HISS gives Ca1 Fe1 Ir1 P2 in I-4m2, no. 119 an electronic density of states near the Fermi level (within about 0.4 eV) of 0.201 states/eV per atom.